DFT results

r2SCAN+rVV10 on rev-vdW-DF2 geometries predicts that an ordered monolayer of the phosphonic acid C12H24F3O3P (R-PO(OH)2 → RPO3H* + H*, R = 12,12,12-trifluorododecyl, H* on a surface anion) on bare AlN(10-10) (4.32 molecules per nm², 2 per cell) (remark: this kind of calculation missed its lab check; such changes were mostly too negative; protons moved, so the layer isn't quite the equation's product; the molecules pull a cation off the surface, and may etch it) has a work function change upon coating (vacuum level shift, no band bending) of 0.68 eV.
rev-vdW-DF2 predicts that an ordered monolayer of the carboxylic acid C13H23F3O2 (R-COOH → RCOO* + ½ H2, R = 12,12,12-trifluorododecyl) on clean Ni(111) (3.21 molecules per nm², 1 per cell) (remark: this kind of calculation missed its lab check; such changes were mostly too negative) has a work-function modification Δϕ due to the coating of -0.48 eV.
BEEF-vdW on rev-vdW-DF2 geometries predicts that an ordered monolayer of the phosphonic acid C2H7O3P (R-PO(OH)2 → RPO3H* + ½ H2, R = ethyl) on clean Rh(111) (3.22 molecules per nm², 1 per cell) (remark: this kind of calculation missed its lab check; such changes were mostly too negative) has a work-function modification Δϕ due to the coating of -1.28 eV.
optB88-vdW on rev-vdW-DF2 geometries gives an ordered monolayer of the aminosilane C22H49NSi (O-H* + R-SiMe2(NMe2) → O-SiMe2R* + HNMe2, R = octadecyl) on hydroxylated rutile SnO2(110), with 4.7 terminal OH and 4.7 bridging OH per nm² (3.11 molecules per nm², 2 per cell) (remark: this kind of calculation missed its lab check; sensitive to the slab's thickness; such changes were mostly too negative) a work function change upon coating (vacuum level shift, no band bending) of -0.46 eV.
BEEF-vdW on rev-vdW-DF2 geometries predicts that an ordered monolayer of the thiol C6H5F9S (R-SH → RS* + H*, R = 1H,1H,2H,2H-perfluorohexyl, H* on a surface anion) on bare rutile TiO₂(110) (3.49 molecules per nm², 2 per cell) (remark: this kind of calculation missed its lab check; sensitive to the slab's thickness; such changes were mostly too negative; protons moved, so the layer isn't quite the equation's product) has a work function change upon coating (vacuum level shift, no band bending) of 0.22 eV.